DFT results

1. amorphous SiO2 with 4.1 OH per nm², C atom (in C8H11O2Si; bonded to 2 C and Si) of the adsorbed product of the step O-H* + SiPh(OMe)3 → O-SiPh(OMe)2* + MeOH, coverage 0.69 per nm²: PBEsol ΔSCF on r2SCAN+rVV10 geometries (remark: its lab check passed, but had no case like this; one small patch, and a learned potential made the glass; the surface is metastable, as it has a lower form; the product may have lower forms) C 1s BE (vs. E_vac of the adsorbate-free surface, one-point calibration to experiment) 289.68 eV
2. gas-phase dissociative electron attachment e⁻ + Zr(MeCp)2Me(OMe) → Zr(MeCp)2Me⁻ + OCH3: PBE0-D3(BJ)//ωB97X-D3(BJ) (remark: not checked against measurements; a ground state's spin is unsure) reaction threshold energy from thermochemistry at 0 K 3.98 eV